First-principles data

In the lab, CaAl2SiO6 (clinopyroxene, C2/c) shows a refractive index of 1.735 (at 589 nm, greatest principal value). CaAl2SiO6 (#5) was studied in r2SCAN shifted to the HSE06 gap, where its refractive index at 589 nm (at 24° from a) equals 1.69, its refractive index at 589 nm (along b) equals 1.70 and its refractive index at 589 nm (at 40° from c) equals 1.72.
Within r2SCAN, LiInSi (F-43m) is found to have a formation energy of -0.2 eV/atom.
TiCo2Zn (#123) was studied in r2SCAN, where its mean interband ε2 from 800 to 2500 nm equals 15.
Within r2SCAN+rVV10, C14H10ClNO2 (#9) is found to have a quadrupole coupling size (Cl) of 68.7 MHz and a highest NQR line (Cl) of 34.4 MHz.